Calculations on a ferroelectric Pca2_1 HfO2(001) film sandwiched between Ti-terminated TiN(111) electrodes under short-circuit conditions (8 cation planes thick, rock-salt TiN strained to fit the film, abrupt single-domain model, polarization counted from cubic fluorite, with 1/2 O removed for each outermost cation at its top interface, polarized away from the top interface, planes counted from the interface that the polarization points away from) with r2SCAN+rVV10 (remark: not checked against measurements) yield a layer-averaged cation Bader charge (cation layer 1) of 1.86 e, a layer-averaged cation Bader charge (cation layer 2) of 2.65 e, a layer-averaged cation Bader charge (cation layer 3) of 2.66 e, a layer-averaged cation Bader charge (cation layer 4) of 2.66 e, a layer-averaged cation Bader charge (cation layer 5) of 2.66 e and a layer-averaged cation Bader charge (cation layer 6) of 2.65 e.